Simulation summary

PET-OMat-S (machine-learned potential) run on LaAuAsH in P3m1, (11-20) surface, 8.7 Å film finished: surface energy = 0.6 J/m2
PET-MAD-S 1.6 (machine-learned potential) run on SnRa2 in Fm-3m, cubic finished: shear modulus (Hill average) = 13.38 GPa, Young's modulus (Hill average) = 32.67 GPa, elastic constant C11 = 44.59 GPa, elastic constant C12 = 7.02 GPa, elastic constant C44 = 10.63 GPa, Poisson's ratio (Hill average) = 0.221
DFT-HSE06 run on RuV3 in Fm-3m, cubic, neutral Ru vacancy, 32-atom simulation cell finished: density of states within about 0.4 eV of the Fermi level = 0.694 states/eV per atom
PET-OMat-S+D3(BJ) (machine-learned potential) run on Ca3SrSi2 in Pmc2_1, orthorhombic finished: bulk modulus = 38 GPa
r2SCAN+D3(BJ)-ATM run on (100)-oriented SnCd2GeAs4 surface in I-42m, tetragonal, t_film = 14.7 Å (remark: doubtful: it includes the strain energy of another functional's geometry) finished: surface energy = 0.8 J/m2
DFT-PBEsol run on LiAgCdGeSe3Te in P1 finished: energy of mixing from Li2CdGeSe3Te and Ag2CdGeSe3Te in the Cm structure = -2.490 meV/atom
optPBE-vdW run on rock-salt scandium monosulfide finished: density of states within about 0.4 eV of the Fermi level = 0.589 states/eV per atom
DFT-PBEsol run on Pd2PtRu3Si3 in Pm, monoclinic, Ag-for-Pt substitution, 1-in-4 replacement finished: substitution energy = 1.6 eV
HISS run on (101)-oriented GaZn4Pt5 surface in P4/mmm, tetragonal, t_film = 11.2 Å (remark: doubtful: it includes the strain energy of another functional's geometry) finished: surface energy = 1.8 J/m2
DFT (LDA) run on (010)-oriented Cu5Ag surface in Cmmm, orthorhombic, t_film = 5.5 Å finished: density of states within about 0.2 eV of the Fermi level = 0.355 states/eV per atom
DFT-HSE06 run on M'-type yttrium tantalate, Sn-for-Ta substitution, 1-in-4 replacement (remark: doubtful: it includes the strain energy of another functional's geometry) finished: substitution energy = 7.7 eV
BEEF-vdW run on Ti2Ag5 in I4/mmm, (110) surface, 10.2 Å film (remark: doubtful: it includes the strain energy of another functional's geometry) finished: surface energy = 1.3 J/m2
DFT-PBEsol run on ZnCd2Mg2S5 in Imm2, orthorhombic finished: mean electron mass = 0.19 m_e
DFT-PBEsol run on SnGe6Si9 in Pm, monoclinic, neutral Li interstitial, 32-atom supercell, referenced to the pure elements finished: defect formation energy = 0.0 eV
DFT-PBEsol run on AuCoY2C in Cmmm, orthorhombic finished: volume = 18 Å³/atom
DFT-HSE06 run on Pt2YSrP2 in P-3m1, trigonal, neutral Y vacancy, 24-atom simulation cell finished: density of states within about 0.4 eV of the Fermi level = 0.414 states/eV per atom
DFT-HSE06 run on (10-10)-oriented Mo5Ta surface in P-3m1, trigonal, t_film = 11.6 Å finished: density of states within about 0.2 eV of the Fermi level = 0.500 states/eV per atom
DFT (LDA) run on (110)-oriented Zn2La3 surface in I4/mmm, tetragonal, t_film = 7.9 Å (remark: doubtful) finished: density of states within about 0.2 eV of the Fermi level = 0.910 states/eV per atom
DFT-PBEsol run on Ru3NbTaTi in P4mm, tetragonal finished: elastic constant C33 = 341.2 GPa, elastic constant C44 = 87.55 GPa, Poisson's ratio (Hill average) = 0.332, longitudinal speed of sound in a polycrystal = 5.656 km/s, transverse speed of sound in a polycrystal = 2.835 km/s, elastic Debye temperature = 383.4 K
DFT-HSE06 run on (100)-oriented NbNaK2Se4 surface in I-42m, tetragonal, t_film = 8.0 Å (remark: doubtful: the cells may differ in a second way, such as a distortion that only some of them made, so their differences needn't come from the stated change) finished: ionization energy = 6.3 eV
DFT-r2SCAN run on Au6Sn2Bi in C2/c, (001) surface, 14.0 Å film finished: calculated band gap = 0.0 eV
r2SCAN+D3(BJ) run on Pt5S4Se6 in P3m1, trigonal, neutral Li interstitial, 60-atom supercell, referenced to the pure elements finished: defect formation energy = -1.2 eV
SevenNet-0 (machine-learned potential) run on Al10Co4TiTa in C2/m, monoclinic (remark: doubtful: the cell and its end members may not have kept one structure) finished: energy of mixing from TiCo2Al5 and TaCo2Al5 in the P2/m structure = -0.481 meV/atom
DFT-PBEsol run on (10-10)-oriented TiSc2B6 surface in P6/mmm, hexagonal, t_film = 18.5 Å finished: surface energy = 3.3 J/m2
r2SCAN+D3(BJ) run on W2VSnS8 in Imm2 finished: net moment = 0.1 μB/atom
DFT-r2SCAN run on Pt4Fe in I4/m, tetragonal finished: energy of formation = -0.2 eV/atom
DFT-r2SCAN run on V2WMoTe8 in P3m1 finished: calculated gap between filled and empty levels = 0.030 eV
DFT-HSE06 run on CsKZn2As2 in P-3m1 finished: mean electron mass = 0.10 m_e
DFT-PBEsol run on SnCdPbS3 in P3m1, trigonal finished: elastic Debye temperature = 238.4 K
r2SCAN+rVV10 run on Rh7Ru5 in P2/m, monoclinic, neutral Rh vacancy (next to 10 Rh and 2 Ru), 24-atom simulation cell finished: density of states within about 0.4 eV of the Fermi level = 1.079 states/eV per atom
BEEF-vdW run on Sr3Mg2Al4 in C2/m, (010) surface, 9.6 Å film finished: work function = 3.4 eV
BLYP run on MoTaAs2 in P-3m1, trigonal finished: density of states within about 0.4 eV of the Fermi level = 0.471 states/eV per atom